[r²SCAN+rVV10] otherwise clean silicon(001)-2×1, strained by −3.0% in-plane, reaction H* + H* → H2(g) (recombinative desorption) at the two atoms of one dimer (Si-H and Si-H), cell cross-section 2.22 nm² parallel to the surface: R(H-H) in the transition-state geometry, new bond = 1.01 angstrom, transition-state interatomic distance of the Si–H bond broken in the reaction, smaller of two values = 1.65 angstrom, transition-state interatomic distance of the Si–H bond broken in the reaction, larger of two values = 2.03 angstrom, lower bound on ν_imag at the transition state = 955 cm^-1
[hybrid DFT (HSE06)] t-hafnium oxide, Si-on-Hf substitution (SiHf), chemical potentials referenced to the elemental phases (remark: a hybrid suits this metal reservoir poorly; not checked against measurements): formation energy with the Fermi level at midgap = 3.36 eV, favored charge state for the Fermi level at the gap center = 0.00 e, E_f(q = 0, EF = E_VBM) = 3.36 eV
[rev-vdW-DF2] pseudomorphic Cu on Au(110) (remark: the same calculation in r2SCAN+rVV10 missed its lab check on wetting; a form with a torn or sheared substrate is lower): ΔEf (ML 1) per atom vs. unstrained bulk metal, negative for wetting = 0.11 eV, areal energy cost of depositing the first monolayer from the bulk metal (negative if favorable) = 0.14 J m-2, binding energy per atom of the first monolayer relative to free atoms (positive = bound) = 3.49 eV, burial energy per atom of the first monolayer, below the substrate's top layer = -0.02 eV
[rev-vdW-DF2] adsorbed SiH3Br on Mo(110) (remark: this method missed its lab check on binding energies; some starts fell apart, so it may be short-lived): ΔG of adsorption at 200 °C and a pressure of 10 Pa, harmonic adsorbate model = -1.37 eV, ΔG of adsorption at 300 °C and a pressure of 10 Pa, harmonic adsorbate model = -1.12 eV, ΔG of adsorption at 400 °C and a pressure of 10 Pa, harmonic adsorbate model = -0.87 eV
[CCSD(T)//ωB97X-D3(BJ)] the gas-phase dissociative ionization e⁻ + ZnEtI → ZnI⁺ + C2H5 + 2 e⁻ (remark: not checked against measurements): thermochemical onset at 0 K = 11.20 eV
[DFT-PBEsol] AlAu2Zr3 in Fd-3m, no. 227, at the r2SCAN equilibrium geometry: ⟨vF⟩ = 1.95 ×10⁵ m/s
[r²SCAN+rVV10] amorphous SiO2 with 4.1 OH per 100 Å² of surface, (1-ethyl-1,4-cyclohexadiene)(ethylbenzene)ruthenium adsorbed on a full inhibitor layer of bis(dimethylamino)dimethylsilane (bound by SiMe2(NMe2)2 + H* → SiC4H12N* + C2H7N; 2.1 per nm²), less one molecule per cell,, cell footprint 1.45 nm² (remark: not checked against measurements; one patch of a glass that a learned potential made; the reference layer relaxed to a lower form; the slab has a lower form): non-dissociative adsorption energy (negative if bound) = -1.04 eV
[ωB97M-V//ωB97X-D3(BJ)] gas-phase DEA reaction MoO2Cl(OH) + e⁻ → MoOCl(OH) + O⁻ (remark: not checked against measurements; unsure, as CCSD(T) disagrees): thermochemical onset at 0 K = 4.51 eV
[ωB97M-V//r²SCAN+rVV10 with a CCSD(T) cluster correction] β-Si3N4(0001) with 6.0 NH2 and 6.0 NH per nm², reaction N-SiCl3* + H → N-SiCl2* + HCl (ligand's removal by a hydrogen atom; following N-H* + SiCl4 → N-SiCl3* + HCl; the grafted Si is bonded to one NH of the surface), 1.50 nm² cell (remark: not checked against measurements): binding energy before reaction (negative if bound) = 0.02 eV, ΔE_rxn from the separated reactants to the separated products = 0.31 eV, reaction energy to the adsorbed product state, referenced to the separated reactants, before desorption = 0.17 eV, product desorption energy = 0.14 eV
[transition-state theory on rev-vdW-DF2//r²SCAN+rVV10] clean (0001) facet of Co, HfCl4 adsorbed on a full inhibitor layer of acetylacetone (enol) (bound by Hacac → C5H7O2* + ½ H2; 2.7 per nm²), less one molecule per cell,, supercell area 1.47 nm², p_gas = 10 Pa (remark: not checked against measurements; with estimated vibrations): log10(θ) at adsorption-desorption equilibrium for the intact molecule, 250 °C, reactions ignored = 0.0
[r²SCAN ΔSCF on r²SCAN+rVV10 geometries] hydroxylated alpha-phase Al2O3 (0001) with 15.3 × 10¹⁴ bridging OH groups per cm², Cl atom (in Cl4Ta; bonded to Ta; accepting an H bond from O; one of 4 alike) of the adsorbed product of the step O-H* + TaCl5 → O-TaCl4* + HCl, surface coverage 0.73 nm⁻² (remark: not checked against measurements; the product may have lower forms): Cl 2p3/2 binding energy minus the mean 2p3/2 binding energy of the inequivalent Cl atoms bonded to Ta in gaseous TaCl5 = -3.52 eV, initial-state part of the Cl 2p3/2 shift (relative to Cl bonded to Ta in gaseous TaCl5, the mean over its unlike such atoms) = -2.70 eV, final-state (screening) part of the Cl 2p3/2 shift (relative to Cl bonded to Ta in gaseous TaCl5, the mean over its unlike such atoms) = -0.82 eV
[optB88-vdW//rev-vdW-DF2] reaction Co(EtCp)2* → Co(cyclo[C(CHCH3)CHCHCHCH])(EtCp)* + H* on Al/Co-terminated CoAl(110) (remark: this method puts whole depositions too far uphill): energy of reaction with all species adsorbed separately = -0.49 eV
[PBEsol + transition-state theory with r²SCAN vibrations] Al adatom on the Al-terminated (210) surface of CsCl-type RhAl, ideal bulk truncation, energetically most favorable termination (remark: the same calculation in r2SCAN missed its lab check on pure metals' adatoms): log₁₀(D⊥ / cm² s⁻¹) of the defect at 300 °C, perpendicular to [001] = -11.1, lg(δD) for surface mass transport, δD in cm³/s, T = 100 °C, across [001], stoichiometric crystal = -41.7, lg(δD) for surface mass transport, δD in cm³/s, T = 300 °C, across [001], stoichiometric crystal = -30.2, lg(δD) for surface mass transport, δD in cm³/s, T = 400 °C, across [001], stoichiometric crystal = -27.0
[HSE06 on r²SCAN geometries] amorphous indium gallium zinc oxide with an atomic ratio of In:Ga:Zn = 10:1:1, In atom (bonded to 5 O; 3.96 Å from the defect) at an O vacancy (charge +2; the missing O was bonded to 2 In, 1 Ga and 1 Zn; nearest metals Zn at 1.9 Å, In at 2.3 Å, In at 2.5 Å, Ga at 2.5 Å and Ga at 3.6 Å) (remark: such values missed their lab check, which had only other elements; a learned potential made the glass): ¹¹⁵In quadrupolar coupling constant C_Q = 254 MHz
[LAK on r²SCAN geometries] amorphous InGaZnO4, O atom (bonded to 1 Ga and 2 Zn; 3.29 Å from the defect) at interstitial H (charge -1; as a hydroxyl; nearest metals Zn at 2.4 Å, Zn at 2.4 Å, Zn at 2.4 Å, Zn at 2.9 Å and Zn at 3.0 Å) (remark: such values missed their lab check; a learned potential made the glass; metals trap two of the electrons, and in HSE06 such forms are almost never as stable as charge +1; includes a lasting rearrangement of the glass; the sign means little, as η is near 1): ¹⁷O C_Q = -4.27 MHz
[DFT (r2SCAN)] S at the coincidence interface of Rh(111) with β-Si3N4(0001), one solute atom per 1.56 nm², matched at 25:3 surface cells, rotated by 30°, Si3N4 strained by 2% and 2% (remark: not checked against measurements; an idealized interface, with no sites tried inside the Si3N4): min E_seg vs. substitutional solute in bulk Rh (E_seg < 0: segregation favored) = -2.07 eV